Compound, Symmetry, Method, Result
TiHfCN, "Pmm2, No. 25", TM, DOS within ~0.2 eV of EF 0.684 states/eV per atom; mean Fermi speed 2.620 10⁵ m/s
FePb2, I4/mcm, LDA, DOS within ~0.2 eV of EF 0.827 states/eV per atom; spin polarisation in the vicinity of the Fermi level -35.53 %; highest spin moment of any atom 1.992 Bohr magnetons